the Σ51 (117)[1-10] symmetric tilt grain boundary in diamond-cubic Ge
functional: r²SCAN
remark: may depend on the cell's size
shortest Ge-Ge distance: 2.40 Å